formula	symmetry	system	theory	remark	result
(001) Eu5Pd2 surface	C2/c	11.4 Å film	r2SCAN	-	surface energy 0.76 J m-2
TiBr2I	Ama2	-	rVV10	-	magnetic moment per atom 0.04 Bohr magnetons per atom
(11-20) V4InGaC2 surface	P-6m2	5.9 Å film	r2SCAN	-	mean nearest-neighbour distance 2.135 Å; film thickness t from the outermost nuclear positions 4.848 Å; shortest interatomic distance 1.896 Å
Mg3La4Co2	P2/m	-	PBEsol	-	D(E) averaged from about 0.2 eV below to about 0.2 eV above E_F 1.051 states/eV per atom; Voigt–Reuss–Hill shear modulus 16.42 GPa; VRH Young's modulus 43.27 GPa; Hill-averaged Poisson ratio 0.317; longitudinal sound speed in the polycrystalline material 3.392 km s⁻¹; S-wave velocity of the polycrystalline material 1.755 km s⁻¹
YbPtSb	F-43m	neutral Pt-site vacancy, 24-atom cell, from the pure elements	r2SCAN	-	formation enthalpy 1.07 eV
MgZn4S4Se	Imm2	-	r2SCAN	-	V/N 20.8 Å³ per atom
CaLaTi2O6	R32	neutral antisite Ca on the La sublattice, 40-atom cell	LDA	-	D(E) averaged from about 0.4 eV below to about 0.4 eV above E_F 0.240 states/eV per atom
Ti4Nb3	P2_1/m	neutral Ti-site vacancy (site 2 of 4), 28-atom cell, Nb-rich	HSE06	doubtful: it includes the strain energy of another functional's geometry	formation enthalpy 1.43 eV
NbCu2	P6/mmm	-	WC	-	computed band gap E_g 0.00 eV
Hf3Ge2	P4/mbm	substitutional Mg impurity at the Ge site, 1 in 12	OFR2	-	D(E) averaged from about 0.4 eV below to about 0.4 eV above E_F 0.687 states/eV per atom
HfZr5VSb2	Amm2	-	WC	-	D(E) averaged from about 0.4 eV below to about 0.4 eV above E_F 0.846 states/eV per atom
TiAlNb2C4	C2/m	(010) surface, 7.7 Å film	r2SCAN+SOC	-	D(E) averaged from about 0.2 eV below to about 0.2 eV above E_F 0.314 states/eV per atom